First-principles data

We ran rSCAN on SeS5 in P1 (remark: doubtful: it includes the strain energy of another functional's geometry) and found that its energy of mixing from Se and S in the P3121 structure is 10.47 meV/atom.
When rutile GeO2 in P42/mnm is calculated with TPSS, the theoretical smallest direct gap is 2.023 eV. In the lab, it shows a band gap of 4.6 eV (rutile).
When ordered Ga0.5Al0.5P in R3m is calculated with PET-OMAD-S (machine-learned potential), the volume is 20.3 Å³ per atom.
When a 2D sheet of ZrSn2S6 is calculated with WC (remark: doubtful: it includes the strain energy of another functional's geometry), the formation energy is -0.78 eV per atom.
When ordered Sn0.25Ge0.5Si0.25O2 in C2 is calculated with PBE0@PBE, the theoretical band gap is 5.39 eV.
We ran LDA on ordered AgAl0.5Ga0.5Te2 in I-4 and found that its hole mass (harmonic mean over directions) is 0.113 m_e.
We ran GGA-PBEsol on Ga5P2As2Sb in Imm2 and found that its lattice constant a is 4.004 Å, its lattice constant b is 4.004 Å, its lattice constant c is 28.28 Å, its density is 4.997 g/cm³, its mean distance to the nearest neighbour is 2.433 Å and its shortest distance between two atoms is 2.392 Å.
When the (100) surface of titanium monosilicide (TiSi) in Cmmm (3.6 Å film) is calculated with LDA, the work function is 3.90 eV.
We ran GGA-PBE on Cl substituting for O (site 5 of 5) in GeSiO4 in C2 (1 in 24) and found that its lattice constant a is 9.328 Å, its lattice constant b is 5.111 Å, its lattice constant c is 8.553 Å, its mean distance from the doped site to its 2 nearest neighbours is 2.246 Å and its change in volume per atom is 4.241 %.
We ran LDA on the (010) surface of marcasite-type ruthenium diantimonide (10.0 Å film) (remark: doubtful: it includes the strain energy of another functional's geometry) and found that its surface energy is 1.51 J/m².
We ran GGA-PBE on the (010) surface of GaBO2S in Ima2 (18.0 Å film) and found that its ionization potential is 6.17 eV.
When Cs4SnTe2S2 in Cmm2 is calculated with r²SCAN (remark: doubtful: it includes the strain energy of another functional's geometry), the energy of mixing from Cs4SnS4 and Cs4SnTe4 in the P-43m structure is 23.89 meV/atom.
We ran GGA-PBE on the (10-10) surface of wurtzite indium monoarsenide (18.7 Å film) and found that its ionization potential is 4.81 eV. Experiment gives InAs (F-43m) an ionisation energy of 5.31 eV (photothreshold).
We ran LDA on substitutional cesium in face-centered cubic actinium (6.25% Cs) and found that its density of states within about 0.4 eV of the Fermi level is 1.471 states/eV per atom.
When the (110) surface of HfZrZn in I4mm (11.4 Å film) is calculated with GGA-PBEsol, the surface energy is 1.86 J/m².
We ran PET-OMAD-S (machine-learned potential) on a neutral germanium vacancy defect (next to 4 Si) in ordered Sn0.1Si0.4Ge0.5 in I-4 (40-atom cell, from the pure elements) and found that its formation energy is 2.91 eV.
When Al8C4S3O in R3m is calculated with GGA-PBEsol, the highest zone-centre vibration of the computed cell is 737.0 cm⁻¹ and the energy of mixing from Al2CO and Al2CS in the R3m structure is 1.908 meV/atom.
When the (001) surface of rock salt sodium bromide in Fm-3m (12.1 Å film) is calculated with LDA+SOC, the theoretical band gap is 3.73 eV. Experimentally, bulk NaBr (NaCl structure, Fm-3m) has a band gap of 7.5 eV.
When cadmium on the gallium site in ordered ScIn0.5Ga0.5O3 in R3 (1 in 4) is calculated with r²SCAN, the lattice constant a is 5.342 Å, the lattice constant c is 14.32 Å, the mean distance from the doped site to its 6 nearest neighbours is 2.245 Å and the change in volume per atom is 2.405 %.
We ran GGA-PBEsol on a neutral zirconium-on-iron antisite defect in cubic Laves phase ZrFe2 (24-atom cell) and found that its density of states within about 0.4 eV of the Fermi level is 1.021 states/eV per atom, its spin polarisation near the Fermi level is -11.66 %, its net spin moment of the cell is 18.97 μB and its largest spin moment on one atom is 1.592 μB.
We ran GGA-PBEsol on the (001) surface of B1 lithium chloride (12.7 Å film) and found that its ionization potential is 7.04 eV.
We ran LDA on a 2D sheet of SnBiSbS4 in R3m (1 layer) (remark: doubtful) and found that its ionization potential is 6.00 eV.
When the (11-20) surface of CoAuSi4 in R-3m (3.9 Å film) is calculated with GGA-PBE, the theoretical band gap is 0.00 eV.
We ran SevenNet-0 (machine-learned potential) on PbSbAsO6 in P312 and found that its transverse speed of sound in a polycrystal is 2.534 km/s and its elastic Debye temperature is 347.6 K.
We ran HSE on the (010) surface of Ge3STe2 in Cm (8.1 Å film) and found that its ionization potential is 5.05 eV.
When a sheet of HfSeTe in P3m1 (4 layers) is calculated with LDA, the density of states within about 0.2 eV of the Fermi level is 0.231 states/eV per atom.
When the (001) surface of yttrium orthoniobate (YNbO4) in P2/c (10.5 Å film) is calculated with r²SCAN, the surface energy is 1.07 J/m².
We ran LDA on the (11-20) surface of tantalum monophosphide (TaP) in P-6m2 (10.0 Å film) (remark: doubtful: it includes the strain energy of another functional's geometry) and found that its surface energy is 2.89 J/m².
We ran r²SCAN on the (100) surface of SrBiO2I in Cmcm (11.7 Å film) and found that its theoretical band gap is 2.04 eV.
We ran GGA-PBE on the (10-10) surface of ZnNiTe2 in P-3m1 (14.6 Å film) and found that its work function is 4.74 eV.
When a neutral aluminum vacancy defect in Nb6AlSb in Pm-3 (32-atom cell, from the pure elements) is calculated with GGA-PBEsol (remark: doubtful: it includes the strain energy of another functional's geometry), the formation energy is 4.60 eV.
We ran GGA-PBEsol on the (110) surface of zinc-blende AlP in F-43m (9.7 Å film) and found that its electron affinity is 4.82 eV.